DFT results

According to DD-PBE0 on HSE06 geometries, a nitrogen–nitrogen defect pair (N<sub>i</sub>–N<sub>i</sub>) in 4H-carborundum (4H polytype, charge +1, spin 1/2, about C1 symmetry, nucleus: N with 1 C at 1.39 Å and 2 Si at 1.67 to 1.73 Å, part of the defect, 2.14 Å from the atom with the most spin) (remark: this charge is never the stable one) has a ¹⁴N Fermi contact hyperfine constant of 5.07 MHz, an axial part b of the ¹⁴N hyperfine interaction (A∥ = a<sub>iso</sub> + 2b) of 8.83 MHz, a ¹⁴N NQCC of 2.24 MHz and a spin density integrated over the atom's Voronoi cell of 0.159 electrons.
According to r2SCAN on HSE06 geometries, germanium at the nitrogen position (Ge<sub>N</sub>) in β-trisilicon tetranitride (P6<sub>3</sub>/m) (charge +2, spin 1/2, on the N site with 3 Si at a mean 1.73 Å, about C1 symmetry, nucleus: N with 3 Si at 1.68 to 1.75 Å, 3.02 Å from the atom with the most spin) (remark: this charge is never the stable one; in a test radical the isotropic part was over 25% off the all-electron value) has a ¹⁴N Fermi contact hyperfine constant of 20.2 MHz and an axial part b of the ¹⁴N hyperfine interaction (A∥ = a<sub>iso</sub> + 2b) of 5.30 MHz.
According to r2SCAN on HSE06 geometries, a gallium–nitrogen defect pair (Ga<sub>Si</sub>–N<sub>O</sub>) in alpha-quartz silicon(IV) oxide (charge +1, spin 1/2, about C1 symmetry, nucleus: N with 1 O at 1.33 Å, 1 Si at 1.82 Å and 1 Ga at 1.95 Å, part of the defect and with the most spin) (remark: in a test radical the isotropic part was over 25% off the all-electron value) has a ¹⁴N Fermi contact hyperfine constant of 57.1 MHz and an axial part b of the ¹⁴N hyperfine interaction (A∥ = a<sub>iso</sub> + 2b) of 36.1 MHz.
According to PBEsol on HSE06 geometries, a vacancy of B next to a vacancy of N in BN (F-43m) (charge -1, spin 1/2, about Cs symmetry, nucleus: N with 3 B at 1.47 to 1.49 Å, 2.74 Å from the atom with the most spin, mean of 2 alike) has a ¹⁴N Fermi contact hyperfine constant of 13.1 MHz, an axial part b of the ¹⁴N hyperfine interaction (A∥ = a<sub>iso</sub> + 2b) of 7.32 MHz, a ¹⁴N NQCC of -1.74 MHz and a spin density integrated over the atom's Voronoi cell of 0.143 electrons.
At the hybrid DFT (HSE06) level, B on Ga's site next to interstitial N in wurtzite GaN (P63mc) (charge 0, spin 1/2, about Cs symmetry, nucleus: N with 1 N at 1.35 Å, 1 B at 1.50 Å and 1 Ga at 2.17 Å, part of the defect and with the most spin) shows a ¹⁴N Fermi contact hyperfine constant of 26.9 MHz, an axial part b of the ¹⁴N hyperfine interaction (A∥ = a<sub>iso</sub> + 2b) of 33.1 MHz, a ¹⁴N NQCC of -4.53 MHz, an electric field gradient asymmetry parameter of 0.27, a spin density integrated over the atom's Voronoi cell of 0.616 electrons and an integrated s spin density inside the atomic PAW sphere of 0.017 electrons.
According to r2SCAN on HSE06 geometries, a nitrogen–nitrogen defect pair (N<sub>O</sub>–N<sub>O</sub>) in corundum (aluminium oxide) (charge +1, spin 1/2, about C1 symmetry, nucleus: N with 1 N at 1.42 Å and 3 Al at 1.93 to 2.05 Å, part of the defect and with the most spin) (remark: in a test radical the isotropic part was over 25% off the all-electron value) has a ¹⁴N Fermi contact hyperfine constant of 35.7 MHz and an axial part b of the ¹⁴N hyperfine interaction (A∥ = a<sub>iso</sub> + 2b) of 29.3 MHz.
At the DD-PBE0 on HSE06 geometries level, Ge on Si's site next to N on Si's site in diamond cubic Si (Fd-3m) (charge 0, spin 1/2, about C3v symmetry, nucleus: N with 3 Si at 1.84 Å, part of the defect, 3.09 Å from the atom with the most spin) (remark: sensitive to the k-mesh) shows a ¹⁴N Fermi contact hyperfine constant of 40.1 MHz, an axial part b of the ¹⁴N hyperfine interaction (A∥ = a<sub>iso</sub> + 2b) of 2.10 MHz, a ¹⁴N NQCC of -2.89 MHz and a spin density integrated over the atom's Voronoi cell of 0.073 electrons.
According to PBEsol on HSE06 geometries, a nitrogen–hydrogen defect pair (N<sub>O</sub>–H<sub>i</sub>) in monoclinic hafnium dioxide (P2<sub>1</sub>/c) (charge +1, spin 1/2, on the O site with 3 Hf at a mean 2.08 Å, about C1 symmetry, nucleus: N with 1 H at 1.03 Å and 3 Hf at 2.17 to 2.50 Å, part of the defect and with the most spin) (remark: this charge is never the stable one) has a ¹⁴N Fermi contact hyperfine constant of 17.6 MHz, an axial part b of the ¹⁴N hyperfine interaction (A∥ = a<sub>iso</sub> + 2b) of 30.2 MHz and a spin density integrated over the atom's Voronoi cell of 0.596 electrons.
According to r2SCAN on HSE06 geometries, N on Al's site in wurtzite AlN (P63mc) (charge -1, spin 1/2, about Cs symmetry, nucleus: N with 1 N at 1.45 Å and 3 Al at 1.92 to 2.06 Å, 1.45 Å from the atom with the most spin, mean of 2 alike) (remark: in a test radical the isotropic part was over 25% off the all-electron value) has a ¹⁴N Fermi contact hyperfine constant of 6.08 MHz and an axial part b of the ¹⁴N hyperfine interaction (A∥ = a<sub>iso</sub> + 2b) of 5.94 MHz.
According to hybrid DFT (HSE06), a vacancy–vacancy defect pair (Vac<sub>O</sub>–Vac<sub>Si</sub>) in sinoite (disilicon dinitride oxide) (charge 0, spin 1, about C1 symmetry, nucleus: N with 2 Si at 1.69 Å, with the most spin) (remark: the ground state is unsure) has a ¹⁴N Fermi contact hyperfine constant of 23.2 MHz, an axial part b of the ¹⁴N hyperfine interaction (A∥ = a<sub>iso</sub> + 2b) of 18.2 MHz, a ¹⁴N NQCC of 5.24 MHz, an electric field gradient asymmetry parameter of 0.62, a spin density integrated over the atom's Voronoi cell of 0.782 electrons and an integrated s spin density inside the atomic PAW sphere of 0.026 electrons.
At the hybrid DFT (HSE06) level, nitrogen at the oxygen position (N<sub>O</sub>) in cassiterite (tin(IV) oxide) (charge 0, spin 1/2, about C2v symmetry, nucleus: N with 3 Sn at 2.10 to 2.11 Å, part of the defect and with the most spin) shows a ¹⁴N Fermi contact hyperfine constant of 31.2 MHz, an axial part b of the ¹⁴N hyperfine interaction (A∥ = a<sub>iso</sub> + 2b) of 41.5 MHz, a ¹⁴N NQCC of 4.35 MHz, an electric field gradient asymmetry parameter of 0.11, a spin density integrated over the atom's Voronoi cell of 0.939 electrons and an integrated s spin density inside the atomic PAW sphere of 0.023 electrons.
At the r2SCAN on HSE06 geometries level, nitrogen at the oxygen position (N<sub>O</sub>) in wurtzite zinc monoxide (charge 0, spin 1/2, about Cs symmetry, nucleus: N with 4 Zn at 1.96 to 2.01 Å, part of the defect and with the most spin) (remark: its structure isn't quite that of the measured centre; in a test radical the isotropic part was over 25% off the all-electron value) shows a ¹⁴N Fermi contact hyperfine constant of 39.9 MHz and an axial part b of the ¹⁴N hyperfine interaction (A∥ = a<sub>iso</sub> + 2b) of 28.6 MHz.
According to PBEsol on HSE06 geometries, nitrogen at the oxygen position (N<sub>O</sub>) in bixbyite yttrium(III) oxide (charge +2, spin 1/2, about C1 symmetry, nucleus: N with 1 O at 1.38 Å and 3 Y at 2.30 to 2.58 Å, part of the defect and with the most spin) has a ¹⁴N Fermi contact hyperfine constant of 13.0 MHz, an axial part b of the ¹⁴N hyperfine interaction (A∥ = a<sub>iso</sub> + 2b) of 30.9 MHz, a ¹⁴N NQCC of -6.95 MHz and a spin density integrated over the atom's Voronoi cell of 0.645 electrons.